DFT results

## NbTa5C2N4 [Cm], under uniaxial strain of +3% in the [001] direction, other dimensions fixed
r2SCAN results
density of states within about 0.4 eV of the Fermi level: 0.219 states/eV per atom
uniaxial stress, positive in tension: 14.72 GPa

## Ga2PdLi [P4/mmm], P4/mmm chemical order, 33% hetero-pairs
PBEsol results
density of states within about 0.4 eV of the Fermi level: 0.278 states/eV per atom
energy relative to the Fm-3m order: 69.01 meV/atom

## Al2CuTi3 [P2/m]
r2SCAN results
density of states within about 0.4 eV of the Fermi level: 0.883 states/eV per atom

## TaWRe2Te8 [Pm]
optB88-vdW results
density of states within about 0.4 eV of the Fermi level: 0.464 states/eV per atom

## In2BPSb2 [C2/m]
PBE results
density of states within about 0.4 eV of the Fermi level: 0.369 states/eV per atom

## Ni2CoMn [Pmmm], -1% [100] uniaxial strain
PBEsol results
density of states within about 0.4 eV of the Fermi level: 1.278 states/eV per atom
largest spin moment on one atom: 2.692 μB
energy relative to the unstrained cell: 1.040 meV/atom
uniaxial stress, positive in tension: -3.031 GPa

## Pb3SnRu2O9 [P4/mmm]
PBE results
remark: doubtful: the average over energy may be far from the value at the Fermi level itself, and can even change the other way
density of states within about 0.4 eV of the Fermi level: 0.355 states/eV per atom
spin polarisation near the Fermi level: -18.60 %

## Nb3AlC2 [P63/mmc], -1% biaxial strain in the (0001) plane
PBEsol results
density of states within about 0.4 eV of the Fermi level: 0.260 states/eV per atom
energy relative to the unstrained cell: 3.720 meV/atom
mean in-plane stress, positive in tension: -4.505 GPa

## NbTaSeSTe2 [P3m1], 8 GPa
rev-vdW-DF2 results
density of states within about 0.4 eV of the Fermi level: 0.826 states/eV per atom

## Ni2Hf3Si3 [Cmcm], under biaxial strain of +0.8% in the (010) plane
r2SCAN results
density of states within about 0.4 eV of the Fermi level: 0.477 states/eV per atom
energy relative to the unstrained cell: 1.670 meV/atom
mean in-plane stress, positive in tension: 2.268 GPa

## jacutingaite-type HgPd2Se3
optB86b-vdW results
density of states within about 0.4 eV of the Fermi level: 0.242 states/eV per atom

## HfTi3Si8 [C222], -3.6% biaxial strain in the (001) plane
PBE+SOC results
density of states within about 0.4 eV of the Fermi level: 0.332 states/eV per atom

## WTaS4 [Cm], +1.2% [100] uniaxial strain
r2SCAN results
remark: doubtful: the average over energy may be far from the value at the Fermi level itself, and can even change the other way
density of states within about 0.4 eV of the Fermi level: 0.283 states/eV per atom

## Ge2As2Te5 [P3m1], P3m1 chemical order, 29% hetero-pairs
r2SCAN results
density of states within about 0.4 eV of the Fermi level: 0.143 states/eV per atom

## Mo2WN3 [P-6m2], -3% [0001] uniaxial strain
LDA results
density of states within about 0.4 eV of the Fermi level: 0.430 states/eV per atom

## Mo5Ti3N8 [Pmm2], under uniaxial strain of +3% in the [001] direction, other dimensions fixed
r2SCAN results
density of states within about 0.4 eV of the Fermi level: 0.327 states/eV per atom
energy relative to the unstrained cell: 14.86 meV/atom
uniaxial stress, positive in tension: 15.88 GPa

## HfZrTi2Si2Ge2 [Pm], -3% biaxial strain in the (100) plane, other dimensions held
PBE results
density of states within about 0.4 eV of the Fermi level: 0.365 states/eV per atom
energy relative to the unstrained cell: 33.66 meV/atom
mean in-plane stress, positive in tension: -11.26 GPa

## PtSTe [P2/m], Pm chemical order, 67% hetero-pairs
WC results
density of states within about 0.4 eV of the Fermi level: 0.316 states/eV per atom

## Si2CGe [P3m1]
r2SCAN results
density of states within about 0.4 eV of the Fermi level: 0.202 states/eV per atom

## Sb4NBr [P3m1], same cell size and shape as Sb4NI
LDA results
density of states within about 0.4 eV of the Fermi level: 0.401 states/eV per atom

## gold difluoride (AuF2), two-dimensional structure
PBEsol results
density of states within about 0.4 eV of the Fermi level: 0.478 states/eV per atom

## Co2Si-type dinickel germanide, [010], [001] shear strain component = +2.25%
PBE results
remark: doubtful: the average over energy may be far from the value at the Fermi level itself, and can even change the other way
density of states within about 0.4 eV of the Fermi level: 0.490 states/eV per atom

## PtWSi [Amm2]
PBE results
density of states within about 0.4 eV of the Fermi level: 0.563 states/eV per atom

## Pb5Ge2Si5 [P3m1], 2 GPa
LDA results
density of states within about 0.4 eV of the Fermi level: 0.349 states/eV per atom